Calculations on rock-salt BiLu (0 0 1) (15.3 Å thick film) with PET-OMat-S (machine-learned potential) yield a specific surface energy of 0.45 J/m2.

With r²SCAN, we obtain for CoNi2Si6 (1 0 0) (#139) (5.7 Å thick film) a DOS near E_F (about ±0.2 eV) of 0.514 states/eV per atom.

With GGA-PBEsol, we obtain for CrTe2Zn (11-20) (#166) (5.9 Å thick film) (remark: not the ground state) a DOS near E_F (about ±0.2 eV) of 0.497 states/eV per atom, a degree of spin polarisation around E_F of 38.57 % and a largest local spin magnetic moment μ_spin of 3.536 μ_B.

Calculations on Ta at the Ti position in MnO8Ti3 (#186) (on 1 of 6 sublattice sites) with B3LYP (remark: doubtful) yield a theoretical max. energy gap near E_F of 2.868 eV.

With PET-OMat-S (machine-learned potential), we obtain for a neutral C vacancy defect (next to 4 Hf and 2 Zr) in C3Hf3NZr (#47) (32 atoms per supercell, pure elements as reference) a formation energy of 1.66 eV.

Calculations on C40 Si2W (0001) (4.4 Å thick film) with r²SCAN yield a theoretical bandgap energy of 0.00 eV. In experiments on Si2W (hexagonal, P6222), the band gap is 0.4 eV (film, from temperature dependence of resistivity, resistivity versus temperature).

Calculations on O8Ta3W (#12) with r²SCAN yield a DOS near E_F (about ±0.4 eV) of 0.376 states/eV per atom.

Calculations on GeN2Sn (0 1 0) (#46) (7.7 Å thick film) with r²SCAN yield an electron affinity of 3.35 eV.

Calculations on CoCu2 (#225) with MACE-MPA-0 (machine-learned potential) yield a bulk modulus of 88 GPa.

Calculations on a neutral Mg interstitial in MgAu2Al (P63/mmc) (32-atom cell, from the pure elements) with r²SCAN (remark: doubtful: it includes the strain energy of another functional's geometry) yield a formation energy of 0.49 eV.

With GGA-PBEsol, we obtain for a neutral Mg vacancy (6-fold site) in Mg2SiGeO6 (Cm) (30-atom cell) a total magnetization of the cell of 2 μ_B and a largest local spin magnetic moment μ_spin of 0.464 μ_B.

With rev-vdW-DF2, we obtain for a 2D form of rhombohedral BN (number of layers: 1) a cleavage energy of 0.34 J/m2.